{"formula": "Si3Ge2Sn", "sg": "Imm2", "case": "+0.5% biaxial strain in the (001) plane", "xc": "PBE", "energy relative to the unstrained cell [meV/atom]": 0.425, "mean in-plane stress, positive in tension [GPa]": 0.616}
{"formula": "ZnCdGaAl3O8", "sg": "R3m, rhombohedral", "case": "biaxially strained by -0.75% in the (0001) plane", "xc": "r2SCAN", "remark": "without LO-TO splitting", "highest zone-center phonon [cm⁻¹]": 828}